Calculated properties

| crystal | system | method | calculated energy gap [eV] | lab value |
|---|---|---|---|---|
| zinc-blende ZnSe | r2SCAN-optimized structure | r2SCAN0 | 3.40 | band gap = 2.67 eV (cubic, 300 K) |